DFT results

According to r2SCAN, MnAu2 (I4/mmm, #139) has an interband ε2 at 0.5 eV of 21, an interband ε2 at 0.75 eV of 22, an interband ε2 at 1 eV of 9.4, an interband ε2 at 1.25 eV of 6.9, an interband ε2 at 1.5 eV of 8.9 and an interband ε2 at 2 eV of 8.4. According to r2SCAN, Ba5Ga5Sb (P-6m2, #187) has an interband ε2 at 0.5 eV of 20, an interband ε2 at 0.75 eV of 11, an interband ε2 at 1 eV of 21, an interband ε2 at 1.25 eV of 28, an interband ε2 at 1.5 eV of 27 and an interband ε2 at 2 eV of 17.